First-principles data

Compound; Method; Remark; Energy of the proposed path's top relative to the gas-phase reactant [eV]
Al(CH₃)I₂* → Al(CH₃)I* + I* on Mo(321); RPBE//rev-vdW-DF2; "no saddle, as the path falls straight to the products; a reactant or product has no intact minimum"; -1.81
the reaction SiH2Cl2* → SiHCl2* + H* on Rh(111); optB88-vdW//rev-vdW-DF2; "the same calculation in rev-vdW-DF2 missed its lab check; it probably has a faster way to split; no saddle was found on the path; a reactant or product has no intact minimum"; -0.42
SiH₄* → SiH₃* + H* on Ru(101̄5); optB88-vdW//rev-vdW-DF2; "the same calculation in rev-vdW-DF2 missed its lab check; it probably has a faster way to split; no saddle, as the path falls straight to the products; a reactant or product has no intact minimum"; -2.51